Simulation summary

DFT-HSE06 run on PaRu2Au (space group P4/mmm) finished: calculated bandgap energy = 0.00 eV
DFT-r2SCAN run on Y2Fe5C4 (space group Fmmm) finished: Y 4d orbital occupancy per atom = 2.2, normalized first moment of the occupied Y 4d projected density of states about E_F = -3.41 eV, Fe 3d orbital occupancy per atom = 6.6, normalized first moment of the occupied Fe 3d projected density of states about E_F = -2.91 eV, C 2p orbital occupancy per atom = 3.4, normalized first moment of the occupied C 2p projected density of states about E_F = -5.05 eV